{"compound": "C14 ReBe2(10-10) surface", "system": "thickness t = 7.5 Å", "method": "TASK", "vacuum work function [eV]": 4.25}
{"compound": "YSc4N5", "space_group": "R-3m", "method": "DFT (r2SCAN)", "a-axis length [angstrom]": 3.246, "c lattice constant [angstrom]": 39.76}
{"compound": "Cu3Ag2", "space_group": "P4_2/m, #84", "system": "neutral copper vacancy defect (next to 4 Ag and 8 Cu), 30 atoms per supercell", "method": "DFT (r2SCAN)", "average nearest-neighbor outward relaxation at the defect site [angstrom]": -0.012, "greatest distance moved by any host atom [angstrom]": 0.162}
{"compound": "FeMnAs", "space_group": "P-62m, #189", "method": "r2SCAN+rVV10", "net magnetic moment μ [μB/atom]": 1.60}
{"compound": "PdTa8(100) surface", "space_group": "I4/mmm, #139", "system": "thickness t = 9.6 Å", "method": "DFT (r2SCAN)", "density of states within about 0.2 eV of the Fermi energy [states/eV per atom]": 0.987}
{"compound": "AlPt2Sc3(100) surface", "space_group": "Immm, #71", "system": "thickness t = 3.5 Å", "method": "DFT-LDA", "density of states within about 0.2 eV of the Fermi energy [states/eV per atom]": 1.035}
{"compound": "BaMgS2", "space_group": "Pmmn", "method": "DFT (PBEsol)", "volume [Å³/atom]": 24.7}
{"compound": "Cu2NiSi(100) surface", "space_group": "I-4m2, #119", "system": "thickness t = 3.6 Å", "method": "DFT (r2SCAN)", "average nearest-neighbor distance ⟨d_NN⟩ [angstrom]": 2.339, "film thickness measured between the outermost atomic centers [angstrom]": 2.332, "shortest interatomic contact [angstrom]": 2.264}
{"compound": "KMnSbI6", "space_group": "P312", "system": "(11-20) surface, 15.1 Å film", "method": "DFT (r2SCAN)", "net magnetic moment μ [μB/atom]": 0.56}
{"compound": "B5N4P", "space_group": "Imm2", "method": "DFT (PBEsol)", "density of states within about 0.4 eV of the Fermi energy [states/eV per atom]": 0.008}
{"compound": "Mg2RuIn", "space_group": "P63/mmc", "system": "Cd substituting for In, 1 in 8", "method": "MS-B86bl", "density of states within about 0.4 eV of the Fermi energy [states/eV per atom]": 0.526}
{"compound": "MoW(111) surface", "space_group": "Fd-3m, #227", "system": "thickness t = 14.5 Å", "method": "r2SCAN+SOC", "density of states within about 0.2 eV of the Fermi energy [states/eV per atom]": 0.465}